First-principles data

hybrid DFT (HSE06) gives the titanium niobium germanide TiNbGe in No. 129 a calculated band gap Eg of 0.00 eV.

r2SCAN50+SOC gives Ba4SSe3 in R-3m a calculated band gap Eg of 5.00 eV.

DFT (PBEsol) gives In3Ga5P2As6 in R3m (at 3 GPa) (remark: doubtful: the gap is so narrow that the bands may be crossed or inverted) a calculated band gap Eg of 0.03 eV.

DFT-LDA gives Cs2NaAt3 in No. 164 a calculated band gap Eg of 2.74 eV.